DFT results

Within r2SCAN ΔSCF on r2SCAN+rVV10 geometries, an F atom (bonded to Xe, and to Zr of the surface) of intact adsorbed XeF2 on hydroxylated monoclinic ZrO2(-111), with 4.5 bridging OH per nm² (coverage 0.75 per nm²) (remark: not checked against measurements; at best metastable, as a reacted form is lower) is found to have an initial-state contribution to the fluorine 1s chemical shift from fluorine bonded to xenon in XeF2 vapour of 0.50 eV.